SCAN run on tetragonal LaLuBi₂ [No. 123] finished: D(E) averaged from about 0.2 eV below to about 0.2 eV above E_F = 0.121 states/eV per atom
MS-B86bl run on orthorhombic Pb₂Si₂CGe₃ [No. 35] finished: D(E) averaged from about 0.2 eV below to about 0.2 eV above E_F = 0.346 states/eV per atom
DFT (PBEsol) run on monoclinic Ta₇Nb [No. 12] finished: D(E) averaged from about 0.2 eV below to about 0.2 eV above E_F = 1.327 states/eV per atom
DFT (LDA) run on monoclinic Y₄CNS₂ [No. 10], (001) plane strained biaxially by +1.6%, remaining dimensions unchanged finished: D(E) averaged from about 0.2 eV below to about 0.2 eV above E_F = 0.228 states/eV per atom
DFT (r2SCAN) run on ScNb2Al4 [I4/mmm] finished: D(E) averaged from about 0.2 eV below to about 0.2 eV above E_F = 0.404 states/eV per atom
DFT (r2SCAN) run on rhombohedral Rh₃Sn₄ [No. 166] finished: D(E) averaged from about 0.2 eV below to about 0.2 eV above E_F = 0.711 states/eV per atom
r2SCAN+D3(BJ) run on TaVS2Se2 [R3m], on the lattice of TaMoS2Se2 finished: D(E) averaged from about 0.2 eV below to about 0.2 eV above E_F = 0.435 states/eV per atom, spin polarization ratio near the Fermi energy = 6.78 %, maximum spin magnetic moment on a single atom = 1.096 μB
hybrid DFT (HSE06) run on cubic NbC [No. 216] finished: D(E) averaged from about 0.2 eV below to about 0.2 eV above E_F = 0.335 states/eV per atom, average Fermi velocity = 7.359 10⁵ m/s, shear modulus (VRH average) = 82.75 GPa, polycrystalline Young's modulus (Hill) = 221.2 GPa, energy relative to the rock-salt phase = 616.1 meV per atom, Poisson's ratio (Voigt–Reuss–Hill average) = 0.337; vs expt.: NbC (B1, Fm-3m): shear modulus = 188 GPa (300 K); NbC (Fm-3m): Young's modulus = 580 GPa, Poisson's ratio = 0.227
vdW-DF2 run on monoclinic Pt₂CuAgGa₄ [No. 6], in the Pt₂AgAuGa₄ lattice finished: D(E) averaged from about 0.2 eV below to about 0.2 eV above E_F = 0.304 states/eV per atom
LAK run on Pt2Al3 [P-3m1], -1% uniaxial strain along [11-20] finished: D(E) averaged from about 0.2 eV below to about 0.2 eV above E_F = 0.161 states/eV per atom
DFT (PBEsol) run on orthorhombic Hf₂MgC [No. 63] finished: D(E) averaged from about 0.2 eV below to about 0.2 eV above E_F = 0.516 states/eV per atom
MGGAC run on rhombohedral W₂CoAl₃ [No. 166], ε_biax = -3% in the (0001) plane finished: D(E) averaged from about 0.2 eV below to about 0.2 eV above E_F = 0.262 states/eV per atom
DFT (r2SCAN) run on HgAsP [C2] finished: D(E) averaged from about 0.2 eV below to about 0.2 eV above E_F = 0.290 states/eV per atom
DFT (PBEsol) run on D022 TaPd₃ [No. 139] finished: D(E) averaged from about 0.2 eV below to about 0.2 eV above E_F = 0.357 states/eV per atom, average Fermi velocity = 5.285 10⁵ m/s
DFT (r2SCAN) run on tetragonal NiAgIr₆ [No. 123] finished: D(E) averaged from about 0.2 eV below to about 0.2 eV above E_F = 0.970 states/eV per atom, spin polarization ratio near the Fermi energy = -23.52 %, shear modulus (VRH average) = 132.0 GPa, polycrystalline Young's modulus (Hill) = 345.1 GPa, single-crystal elastic constant C11 = 429.2 GPa, single-crystal elastic constant C12 = 232.5 GPa
OFR2 run on UFeS3 [Cmcm], +1.6% uniaxial strain along [001] finished: D(E) averaged from about 0.2 eV below to about 0.2 eV above E_F = 0.664 states/eV per atom, spin polarization ratio near the Fermi energy = 98.01 %, maximum spin magnetic moment on a single atom = 1.911 μB
DFT (r2SCAN) run on orthorhombic ZrTiTa₂N₄ [No. 25], ε_biax = -1% in the (001) plane finished: D(E) averaged from about 0.2 eV below to about 0.2 eV above E_F = 0.341 states/eV per atom, strain energy E_s = 4.699 meV per atom, mean in-plane stress (negative in compression) = -6.902 GPa
DFT (PBEsol) run on cubic Lu₆In₂N [No. 225], in the Sc₆In₂N lattice finished: D(E) averaged from about 0.2 eV below to about 0.2 eV above E_F = 0.651 states/eV per atom, shear modulus (VRH average) = 67.09 GPa, polycrystalline Young's modulus (Hill) = 169.7 GPa, single-crystal elastic constant C11 = 194.4 GPa, single-crystal elastic constant C12 = 83.00 GPa, single-crystal elastic constant C44 = 75.97 GPa
DFT (PBEsol) run on TiPdNiAl [P-6m2], -2% biaxial strain in the (10-10) plane (remark: doubtful: the differences between the cells may be largely numerical noise or rounding) finished: D(E) averaged from about 0.2 eV below to about 0.2 eV above E_F = 0.713 states/eV per atom
DFT (PBEsol) run on tetragonal Zn₄NiCuGa₂ [No. 123] finished: D(E) averaged from about 0.2 eV below to about 0.2 eV above E_F = 0.328 states/eV per atom
hybrid DFT (HSE06) run on Zr6Ge2N [P-31m], +2% biaxial strain in the (11-20) plane finished: D(E) averaged from about 0.2 eV below to about 0.2 eV above E_F = 0.619 states/eV per atom, strain energy E_s = 6.768 meV per atom, mean in-plane stress (negative in compression) = 2.762 GPa
DFT (r2SCAN) run on tetragonal WMoCo₂ [No. 123] finished: D(E) averaged from about 0.2 eV below to about 0.2 eV above E_F = 0.564 states/eV per atom, average Fermi velocity = 5.457 10⁵ m/s, shear modulus (VRH average) = 133.5 GPa, polycrystalline Young's modulus (Hill) = 347.1 GPa, single-crystal elastic constant C11 = 574.5 GPa, single-crystal elastic constant C12 = 122.4 GPa
LDA (VWN) run on tetragonal Nb₇Ge [No. 139], uniaxial strain ∥ [110]: +3% finished: D(E) averaged from about 0.2 eV below to about 0.2 eV above E_F = 1.138 states/eV per atom
r2SCAN+SOC run on Sc3BiN [Pm-3m], on the lattice of Sc3InN finished: D(E) averaged from about 0.2 eV below to about 0.2 eV above E_F = 0.762 states/eV per atom
DFT (r2SCAN) run on Lu3PdNi2 [P4/mmm], +1% biaxial strain in the (100) plane finished: D(E) averaged from about 0.2 eV below to about 0.2 eV above E_F = 0.585 states/eV per atom, strain energy E_s = 1.776 meV per atom, mean in-plane stress (negative in compression) = 1.758 GPa
DFT (PBEsol) run on orthorhombic TaMoN₂ [No. 25] finished: D(E) averaged from about 0.2 eV below to about 0.2 eV above E_F = 0.375 states/eV per atom, average Fermi velocity = 4.587 10⁵ m/s
hybrid DFT (HSE06) run on tetragonal PbSi₃C₂Ge₂ [No. 115], in the SnSi₃C₂Ge₂ lattice finished: D(E) averaged from about 0.2 eV below to about 0.2 eV above E_F = 0.143 states/eV per atom
DFT (r2SCAN) run on cubic CuIr₇ [No. 225], ε_biax = -1% in the (001) plane finished: D(E) averaged from about 0.2 eV below to about 0.2 eV above E_F = 1.254 states/eV per atom, strain energy E_s = 4.448 meV per atom, mean in-plane stress (negative in compression) = -5.277 GPa
DFT (PBEsol) run on MnFeCoPt [I-4m2], on the lattice of MnFeCoNi finished: D(E) averaged from about 0.2 eV below to about 0.2 eV above E_F = 1.254 states/eV per atom, average Fermi velocity = 3.025 10⁵ m/s, spin polarization ratio near the Fermi energy = 22.63 %, shear modulus (VRH average) = 190.4 GPa, polycrystalline Young's modulus (Hill) = 495.7 GPa, single-crystal elastic constant C11 = 526.4 GPa
HISS+SOC run on tetragonal W₃Si₂ [No. 127], (001) plane strained biaxially by +2%, remaining dimensions unchanged finished: D(E) averaged from about 0.2 eV below to about 0.2 eV above E_F = 0.359 states/eV per atom, strain energy E_s = 21.64 meV per atom, mean in-plane stress (negative in compression) = 11.69 GPa
DFT (PBEsol) run on MoAl8 [I4/mmm] finished: D(E) averaged from about 0.2 eV below to about 0.2 eV above E_F = 0.498 states/eV per atom
optB86b-vdW run on cubic ZrCo₅ [No. 216] finished: D(E) averaged from about 0.2 eV below to about 0.2 eV above E_F = 1.342 states/eV per atom, spin polarization ratio near the Fermi energy = -73.32 %, maximum spin magnetic moment on a single atom = 1.651 μB